Formula; Symmetry; Case; Theory; Remark; Result
CdHfF6; -; (001)-cut slab, about 8 Å thick; optPBE-vdW; -; calculated E_gap 5.3 eV
Tl2SeCl2Br4; I4/m; (101) surface, 11.6 Å film; HSE06; -; calculated E_gap 2.7 eV
Cs3Ag3P2; R-3m; Cd substituting for Ag, 1 in 12; PBEsol; doubtful; ΔE_sub 0.6 eV
Ba3Pd4Au4; I-42m; neutral interstitial N atom (N_i), 33-atom cell, from the pure elements; rev-vdW-DF2; doubtful: it includes the strain energy of another functional's geometry; energy of formation 1.3 eV